Computed values

rev-vdW-DF2 gives interstitial F in the subsurface of ferromagnetic Ni(111) (least strongly bound atom of the F adlayer (10.5 nm⁻², 5 per cell), lowest-energy site at a depth of up to 2.15 Å, other adatoms remaining on the surface) a largest displacement of a host atom (in the cell, from all its F atoms together) of 0.99 Å and a strain energy of the host lattice (in the cell, from all its F atoms together) of 3.51 eV.
rev-vdW-DF2 predicts that interstitial F in the subsurface of Si-terminated PtSi(011) (lattice parameters b < a < c, adsorbed F at 10.1 atoms/nm² (8 per cell), the weakest-bound one placed in its lowest-energy site 2.37 to 4.73 Å deep, others left on the surface) (remark: the layer reconstructs the surface, and other reconstructions may be lower; metastable, as a structure with a displaced host atom lies lower) has a largest displacement of a host atom (in the cell, from all its F atoms together) of 2.05 Å and a strain energy of the host lattice (in the cell, from all its F atoms together) of 4.60 eV.